First-principles data

## Ge(111), with one H on each top Ge atom, after adsorbing 2.4 HCl per nm², 1.25 nm² cell
r2SCAN+rVV10 results
remark: a rebuilt layer, which a real surface needn't reach; from a provisional projection
⟨ICOHP⟩ of intact Ge–Ge back bonds, before modification, surface Ge sites taking up 1 added Cl: -5.29 eV
final-state average ICOHP of the unbroken back bonds to Ge of surface Ge atoms having 1 added Cl neighbours: -5.35 eV